First-principles data

Ca₄ZnO₅ (calcium zinc oxide) [I4], temperature: 1500, phases: crystal / r2SCAN meta-GGA / volume of the crystal at 1500 K, by ab initio dynamics 14.05 Å³ per atom
bismuth tungsten oxide [Aea2] / HSE06 hybrid DFT / calculated least direct gap 3.14 eV
KTaO3 [Pm-3m], (310) surface / r2SCAN meta-GGA / surface energy 1.11 J/m²
LiV₄O₁₀ (lithium vanadium oxide) [Pm] / r2SCAN+U / magnetic moment 0.00 μB per atom
distorted-rutile niobium(IV) oxide [I4₁/a] / G₀W₀@r2SCAN (with r2SCAN's spin-orbit coupling added) / calculated least direct gap by G0W0 with spin-orbit coupling 1.39 eV / calculated excess of the least direct gap over the band gap by G0W0 with spin-orbit coupling 0.14 eV
Zr₁₀In₃Sb₃ (zirconium indium antimonide) [P6̄2m] / r2SCAN meta-GGA / magnetic moment 0.00 μB per atom
HgIn₄As₄Se [R3m] / HSE06 hybrid DFT / calculated least direct gap 0.24 eV / density 6.01 g/cm³ / energy above competing phases -3 meV/atom
AgAlSiO₄ [R3c] / r2SCAN meta-GGA / calculated least direct gap 3.00 eV
Sc2RuSi2 [C2/m], spin-orbit: if heavy / linear response in r2SCAN / electron-phonon coupling λ 0.42
moncheite (platinum ditelluride) / r2SCAN meta-GGA / spin polarisation of the current, negative for the minority spin 0.00 % / lowest plasma frequency of any direction 4.13 eV / highest plasma frequency of any direction 4.57 eV / resistivity times mean free path 18.3 10⁻¹⁶ Ω m² / resistivity times mean free path, along the best axis 18.1 10⁻¹⁶ Ω m² / resistivity times mean free path, along the worst axis 18.9 10⁻¹⁶ Ω m²
MnNiAs (manganese nickel arsenide) [P6̄2m] / r2SCAN+DMFT at 600 K with a fixed double counting / resistivity's change with a tenth of the assumed scattering rate 1 % / paramagnet's power factor at 600 K by DMFT 0.0 μW/(cm K²) / paramagnet's electronic thermal conductivity at 600 K by DMFT 7.0 W/(m K)
Sr-Ga-Sn compound SrGaSn [P6₃/mmc], (101̄2) face / r2SCAN+rVV10 / work function 3.71 eV